Calculated properties

Crystal  Symmetry  System  Theory  Remark  Result
YMo6Se8  R-3  Br substituting for Se (next to 3 Mo and 1 Y), 1 in 16  LDA  -  electronic DOS in a window of about ±0.4 eV centered on the Fermi energy 0.287 states/eV per atom
Mo₃STe₇Ti  #6  Br dopant on a Te site (site 1 of 7), 1-in-14 replacement  rVV10  -  electronic DOS in a window of about ±0.4 eV centered on the Fermi energy 0.580 states/eV per atom
Au₇Pd₃  #12  -  PBEsol  -  electronic DOS in a window of about ±0.4 eV centered on the Fermi energy 0.421 states/eV per atom
Fe₂Ta₅Ti  #115  -  r2SCAN  -  electronic DOS in a window of about ±0.4 eV centered on the Fermi energy 0.825 states/eV per atom
MgPdRhZn  #216  In dopant on a Mg site, 1-in-8 replacement  BEEF-vdW  doubtful  electronic DOS in a window of about ±0.4 eV centered on the Fermi energy 0.267 states/eV per atom
AgF₃ (silver trifluoride)  #204  -  r2SCAN  -  electronic DOS in a window of about ±0.4 eV centered on the Fermi energy 0.243 states/eV per atom
ScNi4Au  F-43m  -  optB88-vdW  -  electronic DOS in a window of about ±0.4 eV centered on the Fermi energy 1.075 states/eV per atom
Cu₂PdZn₃  #123  -  r2SCAN  -  electronic DOS in a window of about ±0.4 eV centered on the Fermi energy 0.287 states/eV per atom
CrPdV₂  #40  -  PBEsol  -  electronic DOS in a window of about ±0.4 eV centered on the Fermi energy 1.275 states/eV per atom; spin polarization near the Fermi level -6.04 %; polycrystalline shear modulus in the Voigt-Reuss-Hill approximation 86.34 GPa; Young's modulus (Voigt–Reuss–Hill average) 225.5 GPa; largest normal-mode wavenumber at the simulation cell's Brillouin-zone center 284.4 1/cm; largest single-site spin moment (m_max) 1.166 μ_B
MgSc₂Sn  #123  neutral Mg-on-Sn antisite defect, 32-atom simulation cell  HSE06  -  electronic DOS in a window of about ±0.4 eV centered on the Fermi energy 0.728 states/eV per atom
Ga₃RhSr  #107  neutral Rh vacancy, 25-atom simulation cell  PBEsol  -  electronic DOS in a window of about ±0.4 eV centered on the Fermi energy 0.520 states/eV per atom
Mg9In2Sn  P4/mmm  neutral In vacancy, 24-atom cell  GAM  -  electronic DOS in a window of about ±0.4 eV centered on the Fermi energy 0.425 states/eV per atom